DFT results

At the DFT (r2SCAN) level, CuNa$_2$Cs$_3$F$_9$ (P$\bar{3}$m1) shows an EFG V$_{zz}$ (Na) of -0.35 ×10²¹ V/m², a sodium electric field gradient (EFG) asymmetry parameter of 0.32, an absolute value of eQV_zz/h at the sodium nucleus of 0.881 MHz, a highest nuclear quadrupole resonance frequency of sodium of 0.448 MHz, an EFG V$_{zz}$ (Cu) of -0.64 ×10²¹ V/m² and a copper electric field gradient (EFG) asymmetry parameter of 0.12.

At the r2SCAN+rVV10 level, BaB2Se4 (Cc) shows an EFG V$_{zz}$ (Ba) of -6.39 ×10²¹ V/m², a barium electric field gradient (EFG) asymmetry parameter of 0.29, an absolute value of eQV_zz/h at the barium nucleus of 36.5 MHz and a highest nuclear quadrupole resonance frequency of barium of 18.5 MHz.